DFT results

r2SCAN meta-GGA predicts that tetragonal BaSrSc6Ti2Os6Sb2 (space group P4/nmm) has an average volume per atom of 21 Å3/atom.

r2SCAN meta-GGA predicts that the (010) surface of ZrO2 (space group Pbcn) has a γ_surf of 1.3 J m⁻². In the lab, ZrO2 (monoclinic, P21/c) shows a mean surface energy of 2.9 J/m² (surface enthalpy, hydrated surface, averaged over facets, calorimetry on nanoparticles).

r2SCAN+rVV10 gives orthorhombic LaYCdSe4 (space group Imma) a formation energy from the elements of -1.8 eV per atom.

r2SCAN meta-GGA gives the (110) surface plane of cubic RhPdIn2 (space group Fm-3m) a γ_surf of 1.0 J m⁻².